Formula  Space group  System  Theory  Remark  Result
cubic NiSi$_2$  Fm$\bar{3}$m  Cu on the Ni site, rich limits set by the pure elements or spontaneous vacancies, ignoring other compounds  optB86b-vdW on r2SCAN geometries  not checked against measurements  solution energy (Ni-rich, Cu from bulk Cu) 1.82 eV; solution energy (Si-rich, Cu from bulk Cu) 0.84 eV
W dissolved interstitially in a-SiCN:H with 39% H  -  charge +3, Fermi level at mid-gap, mean over cells' lowest sites  PBEsol on r2SCAN geometries  not checked against measurements; the glass is a bond-switching model; the glass settled further in some cells  solution energy (against bulk W) 8.18 eV; solution energy (against a free W atom) -0.96 eV
cubic PtAl$_2$  Fm$\bar{3}$m  La on the Al site, rich limits set by the pure elements or spontaneous vacancies, ignoring other compounds  r2SCAN meta-GGA  not checked against measurements; may not be converged with the cell's size  solution energy (Pt-rich, La from bulk La) 0.07 eV; solution energy (Al-rich, La from bulk La) 1.52 eV
Ni2Si  Pnma  Sn on Si's site, rich limits set by the pure elements or spontaneous vacancies, ignoring other compounds  PBEsol on r2SCAN geometries  not checked against measurements  solution energy (Ni-rich, Sn from bulk Sn) 0.03 eV; solution energy (Si-rich, Sn from bulk Sn) 1.91 eV